Calculated properties

LaHfNi (P4/nmm) | GGA-PBEsol | ρλ figure of merit for basal-plane transport: 12.79 10⁻¹⁶ Ω m² | c-axis resistivity–mean free path product: 8.917 10⁻¹⁶ Ω m² | Poisson's ratio (Voigt–Reuss–Hill average): 0.348 | polycrystalline P-wave velocity: 3.598 km/s | transverse elastic wave velocity in the polycrystal: 1.736 km/s | ΘD (elastic): 207.2 K
CdLa₂ (Cmcm) | r²SCAN | volume per atom: 33.0 Å^3/atom
LaSi₂Zn₂ (P4/mmm), fixed Mg₂LaSi₂ cell | SCAN+rVV10 | N(E) within ~0.2 eV of EF: 0.281 states/eV per atom
As₂BaLi₂Sr (P3̄m1) | GGA-PBEsol | CBM effective mass: 0.41 m_e
BrCl₅Cs₂Sn (I4mm) | r²SCAN | static relative permittivity: 5.6
CaSn2 (P-3m1) | PET-OMat-S (machine-learned potential) | stiffness matrix element C44: 22.28 GPa | Poisson's ratio (Voigt–Reuss–Hill average): 0.340 | polycrystalline P-wave velocity: 3.541 km/s | transverse elastic wave velocity in the polycrystal: 1.745 km/s | ΘD (elastic): 185.9 K
Pb5SnS4Se2 (P-3m1) | r²SCAN | unit-cell edge length a: 4.254 Å | lattice parameter c: 20.85 Å | ρ_calc: 7.324 g/cm3 | avg. NN distance rNN: 2.997 Å | min. Se–1NN distance: 3.066 Å | largest Se–ligand distance in the first coordination shell: 3.068 Å
MoCo2 (Immm), +2% biaxial strain in the (001) plane | GGA-PBEsol | net spin moment: 0.39 μB per atom
Bi₂NaO₆Ta (R3), (101̄0) biaxial strain, ε = -1.5% | AM05 | theoretical direct gap Eg,dir: 3.043 eV
In₂Ni (I4/mcm) | HSE12s | volume per atom: 18.5 Å^3/atom
GeIn₂N₄Zn (I4̄2m) | SevenNet-l3i5 (machine-learned potential) | lowest q = 0 optical phonon frequency ν_opt (minus sign if imaginary): 127.3 cm⁻¹
CoSi (P21/c) | r²SCAN+SOC | volume per atom: 10.5 Å^3/atom